Calculations on chalcopyrite ZnSnAs2 [I-42d] (+1.6% uniaxial strain along [110]) with r²SCAN yield an energy relative to the unstrained cell of 1.803 meV/atom and a uniaxial stress, positive in tension of 1.454 GPa.
With r²SCAN, we obtain for YbAsO₄ [No. 141] (+3% axial strain along [001] at fixed cross-section) (remark: 4f levels left out) an energy relative to the unstrained cell of 11.11 meV/atom and a uniaxial stress, positive in tension of 9.497 GPa.
With PET-MAD-S 1.6 (machine-learned potential), we obtain for Pd₂AuMg [No. 131] (under uniaxial strain of +1.5% in the [110] direction) an energy relative to the unstrained cell of 1.079 meV/atom and a uniaxial stress, positive in tension of 1.467 GPa.
Calculations on CuV₃O₈ [No. 12] (-1% (010) biaxial strain) with GGA-PBEsol (remark: doubtful) yield an energy relative to the unstrained cell of 0.624 meV/atom and a mean in-plane stress, positive in tension of -0.781 GPa.
With LDA, we obtain for InF₃ [No. 167] (+1.5% (0001) biaxial strain) an energy relative to the unstrained cell of 0.217 meV/atom and a mean in-plane stress, positive in tension of 0.316 GPa.
Calculations on Li₃GaN₂ [No. 206] (-3% (110) biaxial strain) with PET-OMat-S (machine-learned potential) yield an energy relative to the unstrained cell of 13.43 meV/atom and a mean in-plane stress, positive in tension of -8.001 GPa.
With MACE-MPA-0 (machine-learned potential), we obtain for BaSrGeAs₂ [No. 4] (+0.75% (001) biaxial strain) an energy relative to the unstrained cell of 0.781 meV/atom and a mean in-plane stress, positive in tension of 0.544 GPa.
With SevenNet-0 (machine-learned potential), we obtain for GdNbO₄ [No. 15] (+1% (001) biaxial strain) an energy relative to the unstrained cell of 1.018 meV/atom and a mean in-plane stress, positive in tension of 1.170 GPa.
Calculations on YAu₂GaAl [No. 129] (-0.8% (001) biaxial strain) with r²SCAN (remark: doubtful) yield an energy relative to the unstrained cell of 1.015 meV/atom.
With PET-OMat-S (machine-learned potential), we obtain for YbLa₂O₄I [No. 123] (+3% (001) biaxial strain) an energy relative to the unstrained cell of 19.44 meV/atom and a mean in-plane stress, positive in tension of 5.121 GPa.
Calculations on CaCu₂O₃ [No. 59] (under uniaxial strain of -3% in the [100] direction) with PET-OMAD-S (machine-learned potential) yield an energy relative to the unstrained cell of 3.967 meV/atom and a uniaxial stress, positive in tension of -2.783 GPa.
With r²SCAN, we obtain for BaBi₂HfO₆ [No. 146] (under +1.5% shear between [0001] and [1-100]) an energy relative to the unstrained cell of 0.230 meV/atom and a shear stress of 0.297 GPa.